Computed values

compound	symmetry	system	method	result
hexagonal ScIn$_2$GaO$_6$	No. 187	at 4 GPa	HSEsol	theoretical minimum direct band gap 3.444 eV
TaW3C2	P63/mmc	-	PBEsol	average volume per atom 12.8 A^3/atom